Computed values

NbN (niobium(III) nitride) in P-6m2, #187, iron diffusion by exchange with a vacancy, on N's site, paired with a vacancy of N
functional: DFT-r2SCAN
remark: this method missed its lab check
activation energy for diffusion with a frozen-in vacancy concentration: 1.53 eV

TaN (tantalum(III) nitride) in P-62m, #189, manganese diffusion by exchange with a vacancy, on Ta's site, paired with a vacancy of Ta
functional: optB86b-vdW on r²SCAN geometries
remark: the same calculation in r2SCAN missed its lab check; may not be converged with the cell's size
activation energy for diffusion with a frozen-in vacancy concentration: 4.46 eV

HfC in Fm-3m, Zn migration by the vacancy mechanism, on Hf's site, paired with a vacancy of Hf
functional: DFT-r2SCAN
remark: this method missed its lab check
activation energy for diffusion with a frozen-in vacancy concentration: 2.82 eV

TiC in Fm-3m, Y migration by the vacancy mechanism, on Ti's site, paired with a vacancy of Ti
functional: RPBE on r²SCAN geometries
remark: the same calculation in r2SCAN missed its lab check; an upper bound; a lower path may be missing
activation energy for diffusion with a frozen-in vacancy concentration: 4.26 eV

Ni3Si (trinickel silicide) in Pm-3m, #221, iridium diffusion by exchange with a vacancy, on Ni's site, paired with a vacancy of Ni
functional: RPBE on r²SCAN geometries
remark: the same calculation in r2SCAN missed its lab check
activation energy for diffusion with a frozen-in vacancy concentration: 1.06 eV

ZrC (zirconium(IV) carbide) in Fm-3m, #225, gold diffusion by exchange with a vacancy, on C's site, paired with a vacancy of C
functional: PBEsol on r²SCAN geometries
remark: the same calculation in r2SCAN missed its lab check
activation energy for diffusion with a frozen-in vacancy concentration: 3.22 eV

ZrN (zirconium(III) nitride) in Fm-3m, #225, bismuth diffusion by exchange with a vacancy, on Zr's site, paired with a vacancy of Zr
functional: RPBE on r²SCAN geometries
remark: the same calculation in r2SCAN missed its lab check
activation energy for diffusion with a frozen-in vacancy concentration: 3.65 eV

TiSi2 (titanium disilicide) in Fddd, #70, calcium diffusion by exchange with a vacancy, on Si's site, paired with a vacancy of Si, axes a < b < c
functional: RPBE on r²SCAN geometries
remark: the same calculation in r2SCAN missed its lab check
activation energy for diffusion with a frozen-in vacancy concentration: 0.34 eV

IrO2 (iridium(IV) oxide) in P42/mnm, #136, rhenium diffusion by exchange with a vacancy, on Ir's site, paired with a vacancy of Ir
functional: PBEsol on r²SCAN geometries
remark: the same calculation in r2SCAN missed its lab check; a lower path may be missing
activation energy for diffusion with a frozen-in vacancy concentration: 3.92 eV

Ru2Al3 in I4/mmm, #139, calcium diffusion by exchange with a vacancy, on Ru's site, paired with a vacancy of Ru
functional: RPBE on r²SCAN geometries
remark: the same calculation in r2SCAN missed its lab check
activation energy for diffusion with a frozen-in vacancy concentration: 2.11 eV

IrAl in Pm-3m, #221, cadmium diffusion by exchange with a vacancy, on Ir's site, paired with a vacancy of Ir
functional: DFT-r2SCAN
remark: this method missed its lab check; the ideal crystal is unstable in this method; an upper bound
activation energy for diffusion with a frozen-in vacancy concentration: 4.78 eV

Ni2Si (dinickel silicide) in Pnma, #62, vanadium diffusion by exchange with a vacancy, on Ni's site, paired with a vacancy of Ni, axes b < a < c
functional: RPBE on r²SCAN geometries
remark: the same calculation in r2SCAN missed its lab check
activation energy for diffusion with a frozen-in vacancy concentration: 1.40 eV